rSCAN gives ZrMoSiGe (Pmmm) (at 6 GPa) a DOS within ~0.2 eV of EF of 0.506 states/eV per atom and an avg. Fermi velocity vF of 5.873 10⁵ m/s.
AM05 predicts that La2RuBiO6 (Fm-3m) has a DOS within ~0.2 eV of EF of 0.403 states/eV per atom, a spin polarization near the Fermi level of -56.69 % and a maximum atom-resolved spin moment of 0.509 Bohr magnetons.
PBE predicts that WTi2ZrN4 (P2/m) has a DOS within ~0.2 eV of EF of 0.418 states/eV per atom.
SCAN predicts that Pt3Cd (Pm-3m) has a DOS within ~0.2 eV of EF of 0.918 states/eV per atom.
revTPSS predicts that La3Zr3In2C2 (P-4m2) has a DOS within ~0.2 eV of EF of 0.549 states/eV per atom.
PBEsol predicts that Re2S3Se (P3m1) has a DOS within ~0.2 eV of EF of 0.771 states/eV per atom.
LDA gives BaFe2P2I2 (Immm) (remark: doubtful) a DOS within ~0.2 eV of EF of 0.441 states/eV per atom and a spin polarization near the Fermi level of -8.81 %.
AM05 gives NbMoAs2 (P-6m2) ([1-100], [11-20] shear strain component = +1.2%) a DOS within ~0.2 eV of EF of 0.705 states/eV per atom, an E_strain of 0.516 meV/atom and a shear stress σs of 0.833 GPa.
WC predicts that Pb5C4Ge (P3m1) has a DOS within ~0.2 eV of EF of 0.229 states/eV per atom.
PBE+D3(BJ) gives ScVAs3I3 (Pm) (+2.4% biaxial strain parallel to (001), zero out-of-plane strain) a DOS within ~0.2 eV of EF of 0.518 states/eV per atom, a spin polarization near the Fermi level of 70.19 %, a maximum atom-resolved spin moment of 2.051 Bohr magnetons, an E_strain of 6.960 meV/atom and a ⟨σ∥⟩ (tension positive) of 1.596 GPa.
WC predicts that Fe4Co3Ni (Cmmm) (-1.5% biaxial strain parallel to (001), zero out-of-plane strain) has a DOS within ~0.2 eV of EF of 1.007 states/eV per atom, a spin polarization near the Fermi level of -71.59 % and a maximum atom-resolved spin moment of 2.646 Bohr magnetons.
LDA predicts that AgCuAl (P3m1) (at 9 GPa) has a DOS within ~0.2 eV of EF of 0.283 states/eV per atom and an avg. Fermi velocity vF of 9.271 10⁵ m/s.
r²SCAN predicts that ThSbS (P4/nmm) (cell parameters taken from ThSbSe) (remark: doubtful) has a DOS within ~0.2 eV of EF of 0.424 states/eV per atom.
rev-vdW-DF2 predicts that NbMoSe4 (Cm) (-0.75% [100] uniaxial strain) has a DOS within ~0.2 eV of EF of 0.615 states/eV per atom, an E_strain of 0.270 meV/atom and a uniaxial stress (+ tensile, − compressive) of -0.439 GPa.
PBEsol gives WAl2 (Cmmm) a DOS within ~0.2 eV of EF of 0.585 states/eV per atom, a shear modulus (VRH average) of 61.14 GPa and a VRH Young's modulus of 162.4 GPa.
rSCAN gives TaC (P3m1) a DOS within ~0.2 eV of EF of 0.480 states/eV per atom.
r2SCAN+rVV10 predicts that SnMoS2Te2 (P3m1) has a DOS within ~0.2 eV of EF of 0.543 states/eV per atom.
rSCAN predicts that TaV3Si3Ge (Pm) (remark: doubtful: the cells may differ in a second way, such as a distortion that only some of them made, so their differences needn't come from the stated change) has a DOS within ~0.2 eV of EF of 0.509 states/eV per atom.
WC predicts that Hg2SnS3 (P-3m1) has a DOS within ~0.2 eV of EF of 0.203 states/eV per atom.
WC gives HfNbC2 (P4/mmm) (-1.6% biaxial strain in the (100) plane) a DOS within ~0.2 eV of EF of 0.300 states/eV per atom and an avg. Fermi velocity vF of 7.070 10⁵ m/s.
RPBE predicts that LaAgZn (P-6m2) has a DOS within ~0.2 eV of EF of 0.804 states/eV per atom.
LDA gives HfMoS2Te2 (P3m1) a DOS within ~0.2 eV of EF of 0.437 states/eV per atom.
AM05 predicts that ZrTiSi4 (Amm2) has a DOS within ~0.2 eV of EF of 0.232 states/eV per atom.
LDA gives Ni2GeSi (Pmm2) (+1.6% uniaxial strain along [001]) a DOS within ~0.2 eV of EF of 0.316 states/eV per atom and an avg. Fermi velocity vF of 5.931 10⁵ m/s.